{"formula": "WMoSe₃S", "sg": "P6̄m2", "xc": "r2SCAN with spin–orbit coupling", "remark": "The undoped crystal's own electrons and holes change the coefficient by 10 μV/K or more up to 10¹⁸ per cm³ at 600 K and up to 10¹⁹ at 900 K, and the second set's often at heavier doping and lower temperature too. Those values, of which some even have their sign reversed, hang on the gap, and on giving electrons and holes the same relaxation time. r2SCAN usually makes a gap too narrow. HSE06 gives these bands a gap of 0.79 eV", "intrinsic c-axis conductivity per unit relaxation time (σ_c/τ) at T = 300 K [×10¹⁸ per Ω m s]": 5.3e-07, "intrinsic c-axis conductivity per unit relaxation time (σ_c/τ) at T = 600 K [×10¹⁸ per Ω m s]": 0.00057}
{"formula": "Cu₂ZnGeSe₂S₂", "sg": "Fmm2", "xc": "HSE06 with spin–orbit coupling", "σ/τ (undoped, 600 K) [×10¹⁸ per Ω m s]": 6.1e-05, "σ/τ (undoped, 900 K) [×10¹⁸ per Ω m s]": 0.0047}
{"formula": "ZrSe₂", "sg": "P6₃mc", "xc": "r2SCAN with spin–orbit coupling", "remark": "The undoped crystal's own electrons and holes change the coefficient by 10 μV/K or more up to 10¹⁸ per cm³ at 600 K and up to 10¹⁹ at 900 K, and the second set's often at heavier doping and lower temperature too. Those values hang on the gap, and on giving electrons and holes the same relaxation time. r2SCAN usually makes a gap too narrow. HSE06 gives these bands a gap of 0.92 eV", "undoped conductivity σ along lattice vector a divided by scattering time τ at 300 K [×10¹⁸ per Ω m s]": 5.6e-05, "intrinsic c-axis conductivity per unit relaxation time (σ_c/τ) at T = 300 K [×10¹⁸ per Ω m s]": 1.6e-05}
{"formula": "LiB₆C", "sg": "Amm2", "xc": "HSE06 with spin–orbit coupling", "σ/τ (undoped, 900 K) [×10¹⁸ per Ω m s]": 8.3e-06}
{"formula": "C₁₄H₁₂CdN₈S₂", "sg": "P1̄", "xc": "r2SCAN with spin–orbit coupling", "remark": "The holes are so heavy that they may hop rather than move in bands, which the calculation assumes", "electrical conductivity per relaxation time σ/τ of the undoped material in its most conductive direction at 900 K [×10¹⁸ per Ω m s]": 2.5e-05, "relaxation-time-normalized conductivity at 900 K (undoped, second-highest principal value) [×10¹⁸ per Ω m s]": 6e-06, "smallest principal value of intrinsic σ/τ at 900 K [×10¹⁸ per Ω m s]": 8.3e-07}
{"formula": "α-SnS", "sg": "Pnma", "xc": "HSE06 with spin–orbit coupling", "undoped conductivity σ along lattice vector a divided by scattering time τ at 300 K [×10¹⁸ per Ω m s]": 4.8e-06, "intrinsic σ/τ along b at 300 K [×10¹⁸ per Ω m s]": 5.7e-06}
{"formula": "BaAgBiTe₃", "sg": "P2₁/m", "xc": "r2SCAN with spin–orbit coupling", "remark": "The undoped crystal's own electrons and holes change the coefficient by 10 μV/K or more up to 10¹⁸ per cm³ at 300 K, up to 10¹⁹ at 600 K and up to 10²⁰ at 900 K, and the second set's often at heavier doping and lower temperature too. Those values, of which some even have their sign reversed, hang on the gap, and on giving electrons and holes the same relaxation time. r2SCAN usually makes a gap too narrow. HSE06 gives these bands a gap of 0.54 eV", "smallest principal value of intrinsic σ/τ at 900 K [×10¹⁸ per Ω m s]": 0.056}
{"formula": "monoclinic NiP₂", "sg": "C2/c", "xc": "HSE06 with spin–orbit coupling", "σ/τ (undoped, 600 K) [×10¹⁸ per Ω m s]": 0.00022, "σ/τ (undoped, 900 K) [×10¹⁸ per Ω m s]": 0.015}
{"formula": "Bi₄SiSe₇", "sg": "P3̄m1", "xc": "r2SCAN with spin–orbit coupling", "remark": "The undoped crystal's own electrons and holes change the coefficient by 10 μV/K or more up to 10¹⁹ per cm³ at 300 K, up to 10²⁰ at 600 K and up to 10²¹ at 900 K, and the second set's often at heavier doping and lower temperature too. Those values, of which some even have their sign reversed, hang on the gap, and on giving electrons and holes the same relaxation time. r2SCAN usually makes a gap too narrow. HSE06 gives these bands a gap of 0.22 eV", "intrinsic c-axis conductivity per unit relaxation time (σ_c/τ) at T = 300 K [×10¹⁸ per Ω m s]": 0.080, "intrinsic c-axis conductivity per unit relaxation time (σ_c/τ) at T = 600 K [×10¹⁸ per Ω m s]": 0.34, "intrinsic c-axis conductivity per unit relaxation time (σ_c/τ) at T = 900 K [×10¹⁸ per Ω m s]": 0.61}
{"formula": "Zr2FePdBi2", "sg": "I-42d", "xc": "HSE06 with spin–orbit coupling", "σ/τ (undoped, 600 K) [×10¹⁸ per Ω m s]": 0.00063, "σ/τ (undoped, 900 K) [×10¹⁸ per Ω m s]": 0.030}
{"formula": "ordered GeTe₀.₈Se₀.₂", "sg": "I4/mmm", "xc": "HSE06 with spin–orbit coupling", "intrinsic c-axis conductivity per unit relaxation time (σ_c/τ) at T = 900 K [×10¹⁸ per Ω m s]": 4.1}
{"formula": "BaP₄Te₂", "sg": "Pnma", "xc": "r2SCAN with spin–orbit coupling", "remark": "The undoped crystal's own electrons and holes change the coefficient by 10 μV/K or more up to 10¹⁸ per cm³ at 900 K, and the second set's often at heavier doping and lower temperature too. Those values hang on the gap, and on giving electrons and holes the same relaxation time. r2SCAN usually makes a gap too narrow. HSE06 gives these bands a gap of 1.64 eV", "undoped conductivity σ along lattice vector a divided by scattering time τ at 600 K [×10¹⁸ per Ω m s]": 2.8e-05, "intrinsic σ/τ along b at 600 K [×10¹⁸ per Ω m s]": 2.7e-05, "intrinsic c-axis conductivity per unit relaxation time (σ_c/τ) at T = 600 K [×10¹⁸ per Ω m s]": 3.7e-05}
{"formula": "GeNb₂O₆", "sg": "C2/c", "xc": "r2SCAN with spin–orbit coupling", "electrical conductivity per relaxation time σ/τ of the undoped material in its most conductive direction at 900 K [×10¹⁸ per Ω m s]": 4.2e-05, "relaxation-time-normalized conductivity at 900 K (undoped, second-highest principal value) [×10¹⁸ per Ω m s]": 1.8e-05, "smallest principal value of intrinsic σ/τ at 900 K [×10¹⁸ per Ω m s]": 1.7e-05}
{"formula": "La3CuGeS7", "sg": "P63", "xc": "r2SCAN with spin–orbit coupling", "undoped conductivity σ along lattice vector a divided by scattering time τ at 900 K [×10¹⁸ per Ω m s]": 1.9e-05, "intrinsic c-axis conductivity per unit relaxation time (σ_c/τ) at T = 900 K [×10¹⁸ per Ω m s]": 4.1e-05}
{"formula": "CdO", "sg": "R3m", "xc": "HSE06 with spin–orbit coupling", "σ/τ (undoped, 600 K) [×10¹⁸ per Ω m s]": 0.00025, "σ/τ (undoped, 900 K) [×10¹⁸ per Ω m s]": 0.014}
{"formula": "beta-Ca₃N₂", "xc": "HSE06 with spin–orbit coupling", "σ/τ (undoped, 900 K) [×10¹⁸ per Ω m s]": 0.00041}
{"formula": "K2Au2SnS4", "sg": "P-1", "xc": "r2SCAN with spin–orbit coupling", "σ/τ (undoped, 900 K) [×10¹⁸ per Ω m s]": 2.1e-05}
{"formula": "ordered In₀.₂₅Al₀.₇₅Te", "sg": "P6₃mc", "xc": "r2SCAN with spin–orbit coupling", "remark": "The undoped crystal's own electrons and holes change the coefficient by 10 μV/K or more up to 10¹⁸ per cm³ at 900 K, and the second set's often at heavier doping and lower temperature too. Those values hang on the gap, and on giving electrons and holes the same relaxation time. r2SCAN usually makes a gap too narrow. HSE06 gives these bands a gap of 1.27 eV", "undoped conductivity σ along lattice vector a divided by scattering time τ at 600 K [×10¹⁸ per Ω m s]": 0.00040}
{"formula": "ordered CaTe₀.₈Se₀.₂", "sg": "Immm", "xc": "HSE06 with spin–orbit coupling", "σ/τ (undoped, 900 K) [×10¹⁸ per Ω m s]": 2e-05}
{"formula": "BiInO₃", "sg": "Pcca", "xc": "r2SCAN with spin–orbit coupling", "σ/τ (undoped, 900 K) [×10¹⁸ per Ω m s]": 0.00022}
{"formula": "CdIn₄As₄Se", "sg": "R3m", "xc": "r2SCAN with spin–orbit coupling", "remark": "The undoped crystal's own electrons and holes change the coefficient by 10 μV/K or more up to 10¹⁸ per cm³ at 300 K, up to 10¹⁹ at 600 K and up to 10²⁰ at 900 K, and the second set's often at heavier doping and lower temperature too. Those values, of which some even have their sign reversed, hang on the gap, and on giving electrons and holes the same relaxation time. r2SCAN usually makes a gap too narrow. HSE06 gives these bands a gap of 0.35 eV", "undoped conductivity σ along lattice vector a divided by scattering time τ at 300 K [×10¹⁸ per Ω m s]": 0.20}
{"formula": "Cu2CdGeSe2S2", "sg": "Fmm2", "xc": "HSE06 with spin–orbit coupling", "undoped conductivity σ along lattice vector a divided by scattering time τ at 600 K [×10¹⁸ per Ω m s]": 4e-05, "undoped conductivity σ along lattice vector a divided by scattering time τ at 900 K [×10¹⁸ per Ω m s]": 0.0038, "intrinsic σ/τ along b at 600 K [×10¹⁸ per Ω m s]": 3.5e-05, "intrinsic σ/τ along b at 900 K [×10¹⁸ per Ω m s]": 0.0033, "intrinsic c-axis conductivity per unit relaxation time (σ_c/τ) at T = 600 K [×10¹⁸ per Ω m s]": 4.1e-05, "intrinsic c-axis conductivity per unit relaxation time (σ_c/τ) at T = 900 K [×10¹⁸ per Ω m s]": 0.0038}
{"formula": "β-K₂Te₂", "sg": "P6₃/mmc", "xc": "r2SCAN with spin–orbit coupling", "remark": "The undoped crystal's own electrons and holes change the coefficient by 10 μV/K or more up to 10¹⁹ per cm³ at 900 K, and the second set's often at heavier doping and lower temperature too. Those values hang on the gap, and on giving electrons and holes the same relaxation time. r2SCAN usually makes a gap too narrow. HSE06 gives these bands a gap of 1.19 eV", "intrinsic c-axis conductivity per unit relaxation time (σ_c/τ) at T = 900 K [×10¹⁸ per Ω m s]": 0.069}
{"formula": "K₃As", "sg": "P6₃/mmc", "xc": "r2SCAN with spin–orbit coupling", "remark": "The undoped crystal's own electrons and holes change the coefficient by 10 μV/K or more up to 10¹⁹ per cm³ at 600 K and up to 10²⁰ at 900 K, and the second set's often at heavier doping and lower temperature too. Those values, of which some even have their sign reversed, hang on the gap, and on giving electrons and holes the same relaxation time. r2SCAN usually makes a gap too narrow. HSE06 gives these bands a gap of 0.71 eV; The holes are so heavy that they may hop rather than move in bands, which the calculation assumes", "σ/τ (undoped, 300 K) [×10¹⁸ per Ω m s]": 0.00025}